First-principles data

1. Sc4RhPdGa2 (R-3m, no. 166), neutral Rh monovacancy (V_Rh), 32-atom cell: HISS density of states within about 0.4 eV of the Fermi level 0.403 states/eV per atom
2. Ca3AgIn2 (P4/mmm), (110) surface, 5.2 Å film: HSE calculated band gap 0.00 eV